Computed values

monoclinic ZrO2 [P21/c], Hf on Zr's site next to a vacancy of Zr by PBE0 (remark: the host may rearrange around Hf_Zr–v_Zr(-1); Hf_Zr–v_Zr can rearrange into a lower defect; the host may rearrange around v_Zr(-1); v_Zr can rearrange into a lower defect) -> E_bind (energy cost of separating the pair) for (Hf_Zr–V_Zr)^{-1} from Hf_Zr^{0} + V_Zr^{-1} 0.02 eV
zinc-blende BP [F-43m], B vacancy, in the growth that favours it most by r2SCAN with HSE06 band edges (remark: further charges may be stable) -> defect formation enthalpy with the Fermi energy at midgap 3.44 eV
Chevrel-phase Mo3S4, Al at infinite dilution by r2SCAN (remark: it replaces Mo; with a chemical potential of 0.0 eV for the replaced atom) -> heat of solution with respect to the pure elemental solute 0.46 eV
MgTiIrAl [No. 216], titanium vacancy, defect formation energy minimized over growth conditions by r2SCAN with HSE06 band edges (remark: further charges may be stable) -> formation energy in the -4 charge state with the Fermi level at the valence band maximum 2.44 eV
scheelite LuNbO4, oxygen vacancy by r2SCAN with HSE06 band edges (remark: further charges may be stable) -> (+2/+1) thermodynamic transition level above the valence band edge 3.31 eV, (+2/+1) thermodynamic transition level below the conduction band edge 2.04 eV, (+1/0) thermodynamic transition level above the valence band edge 4.01 eV, (+1/0) thermodynamic transition level below the conduction band edge 1.34 eV
MgZr5N6 [C2/m], dilute P solute by r2SCAN (remark: it replaces N) -> enthalpy of solution at saturation 2.52 eV, solute relaxation volume 12.7 Å³ per solute atom
HgZnSe2 [No. 33], interstitial hydrogen by r2SCAN+rVV10 with HSE06 band edges -> (+1/0) thermodynamic transition level above the valence band edge 1.06 eV, (+1/0) thermodynamic transition level below the conduction band edge 0.01 eV
Ga7AlAs8 [No. 216], magnesium substitutional on gallium, 24g (0.0, 0.25, 0.25), in the defect's most favourable growth limit by r2SCAN with HSE06 band edges -> defect formation enthalpy with the Fermi energy at midgap 0.38 eV
(20-1) K2Co(HPO3)2·2H2O surface [No. 12], terminated by K over O by r2SCAN+U -> change in distance of the outermost K atoms from the slab midplane on relaxation -0.31 Å
α-Li3BO3, magnesium substitutional on lithium, lattice site 4e (0.41, 0.57, 0.87), growth environment where the defect forms most readily by r2SCAN with HSE06 band edges (remark: further charges may be stable) -> formation energy in the +1 charge state with the Fermi level at the valence band maximum -3.31 eV
YSbSe3 [P21/m] by r2SCAN+rVV10 -> electron affinity (EA) of a single layer 4.72 eV, geometric thickness of one layer (without vdW radii) 6.72 Å, d_interlayer (bulk) 9.69 Å, nearest atom-pair distance across the interlayer gap 3.83 Å
(101) Pt2RhSb surface [No. 123], terminated by a half-occupied layer of PtSb over PtRh by r2SCAN -> work function φ 4.61 eV
V0.5Lu0.5B2 [P6/mmm], random alloy by r2SCAN -> ⟨d_NN(V–B)⟩ 2.42 Å, ⟨d_NN(Lu–B)⟩ 2.50 Å
BaCaMgAsP [Cmc21], La on Ba's site by r2SCAN+rVV10 with HSE06 band edges (remark: further charges may be stable) -> (+1/0) thermodynamic transition level above the valence band edge 1.29 eV, (+1/0) thermodynamic transition level below the conduction band edge 0.02 eV
(010) Pt3Ge2 surface [No. 62], terminated by Ge over 2 Pt by r2SCAN -> work function φ 4.79 eV
(101) Fe2AuAl3 surface [No. 123], terminated by a half-occupied layer of Al over AuAl by r2SCAN -> work function φ 4.25 eV